First-principles data

crystal & symmetry & case & method & remark & hole mass (harmonic mean over directions) [m_e] \\
\hline
tetragonal CaFCl & P4/nmm, #129 & under biaxial strain of +1.5% in the (001) plane, other dimensions fixed & DFT-PBE & doubtful & 1.925 \\
orthorhombic BaPbZr$_{2}$O$_{6}$ & Pmm2, #25 & -0.8% strain applied along the [001] axis & DFT-PBE & doubtful & 1.681 \\
A-type La$_{2}$O$_{3}$ & - & -4.5% equibiaxial strain in (11$\bar{2}$0) & DFT-PBE & doubtful & 1.613 \\
Na2PdC2 & P-3m1 & - & PBEsol+SOC & - & 0.750 \\